Mg3Si2As4 (space group C2/c); r2SCAN meta-GGA; average net Bader charge per Mg atom: 1.64 e; average net Bader charge per Si atom: 1.03 e; average net Bader charge per As atom: -1.75 e
Sc$_{3}$Al$_{2}$Ge$_{4}$ (space group C2/m); r2SCAN meta-GGA; DOS(E$_{F}$): 0.32 per eV per atom
C9H6Cl4N4O2 (space group P-1); r²SCAN+rVV10; per-atom electron population of the occupied C(2p) states: 2.2; occupied C 2p band center relative to the valence band maximum: -6.36 eV; per-atom electron population of the occupied H(1s) states: 0.5; occupied H 1s band center relative to the valence band maximum: -7.93 eV; per-atom electron population of the occupied O(2p) states: 4.6; occupied O 2p band center relative to the valence band maximum: -4.84 eV
ScZrTe$_{3}$ (space group C2/m); r²SCAN+rVV10; imaginary dielectric function ε$_{2}$ (interband only) at 0.5 eV: 12; imaginary dielectric function ε$_{2}$ (interband only) at 0.75 eV: 6.2; imaginary dielectric function ε$_{2}$ (interband only) at 1 eV: 6.4; imaginary dielectric function ε$_{2}$ (interband only) at 1.25 eV: 5.6; imaginary dielectric function ε$_{2}$ (interband only) at 1.5 eV: 7.1; imaginary dielectric function ε$_{2}$ (interband only) at 2 eV: 12
triiron carbide (space group P6$_{3}$22); r2SCAN meta-GGA; per-atom electron population of the occupied Fe(3d) states: 6.6; centroid of the occupied Fe 3d PDOS (E$_{F}$ = 0): -2.75 eV; per-atom electron population of the occupied C(2p) states: 3.5; centroid of the occupied C 2p PDOS (E$_{F}$ = 0): -5.61 eV
LaIn$_{6}$Sn (space group Cmmm); r2SCAN meta-GGA; unscreened free-electron (Drude) plasma energy: 5.97 eV; minimum unscreened plasma energy over polarizations: 5.84 eV; ħω of the lowest plasmon: 11.65 eV; Q$_{LSP}$ (−ε′/ε″) at 633 nm: 1.3; solar energy absorption of an opaque layer: 20 %; visible light transmittance of a 10 nm film: 19 %
TaRu3 (space group P-6m2); r2SCAN meta-GGA; unscreened free-electron (Drude) plasma energy: 6.19 eV; minimum unscreened plasma energy over polarizations: 4.20 eV; ħω of the lowest plasmon: 11.13 eV; Q$_{LSP}$ (−ε′/ε″) at 633 nm: 0.04; solar energy absorption of an opaque layer: 29 %; visible light transmittance of a 10 nm film: 6 %
C$_{22}$H$_{24}$N$_{2}$O$_{6}$S (space group P1); r2SCAN meta-GGA; r²SCAN energy gap without spin-orbit interaction: 2.44 eV